a free-standing (-111) film of 6 cation layers cut from monoclinic (P21/c) ZrO2, with 2 H2O taken up on each face, doped with 2 Y for Zr and 1 O vacancy per 44 Å² cell, dopants in the middle layers
functional: one-shot HSE06 on r²SCAN+rVV10 orbitals and geometries
remark: not checked against measurements
dopant solution energy (bixbyite Y$_{2}$O$_{3}$ consumed, monoclinic ZrO$_{2}$ formed): 0.686 eV per Y

free-standing ($\bar{1}$11) slab of monoclinic (P21/c) HfO$_{2}$ with 6 cation layers, (2×1) surface supercell, unpassivated, 2 Y_Hf + 1 V_O per 87 Å², dopants in the top cation layer
functional: r²SCAN on r²SCAN+rVV10 geometries
remark: not checked against measurements
dopant solution energy (bixbyite Y$_{2}$O$_{3}$ consumed, monoclinic HfO$_{2}$ formed): -0.429 eV per Y
E$_{vac}$ offset change vs. undoped film (dopant-side face − far face): -0.54 eV